Calculated properties

formula  space group  method  θ_D from the mean sound velocity [K]
Sc3RbCu2O6  C2/m  SevenNet-l3i5 (machine-learned potential)  354.1